First-principles data

| Formula | Space group | Case | Theory | Remark | Result | experimental value |
|---|---|---|---|---|---|---|
| orthorhombic Sr4ZrTi3O12 | Pmmm | +0.5% equibiaxial strain in (010) | DFT-r2SCAN | doubtful | hole mass (harmonic mean over directions) 1.268 m_e | - |
| tetragonal Pb2SnGeF8 | P4mm | - | r²SCAN+rVV10 | - | hole mass (harmonic mean over directions) 2.992 m_e | - |
| rhombohedral ScAlO3 | R3c | - | DFT-PBE | - | hole mass (harmonic mean over directions) 1.095 m_e; shear modulus (Hill average) 98.36 GPa; Young's modulus (Hill average) 249.2 GPa; elastic constant C11 363.3 GPa; elastic constant C12 163.9 GPa | ScAlO3 (perovskite, Pnma): shear modulus 140 GPa (isotropic aggregate value) |
| rhombohedral Y2Al2BN5 | R3m | at the lattice parameters of Sc2Al2BN5 | vdW-DF-cx | - | hole mass (harmonic mean over directions) 3.415 m_e | - |
| tetragonal SiGe5N8 | I-4 | ε_biax = +2% in the (001) plane, all other strains zero | DFT-r2SCAN | doubtful | hole mass (harmonic mean over directions) 1.529 m_e | - |
| Ca2SbH | P-6m2 | at 6 GPa | LAK | - | hole mass (harmonic mean over directions) 1.031 m_e | - |
| tetragonal TiO2 | I4_1/amd | at the lattice parameters of HfO2 | DFT-PBE | - | hole mass (harmonic mean over directions) 1.119 m_e | unstrained TiO2 (anatase, I41/amd): hole mass 0.8 m_e (298 K) |
| BeSO4 | F-43m | - | DFT-PBE | doubtful | hole mass (harmonic mean over directions) 1.791 m_e | - |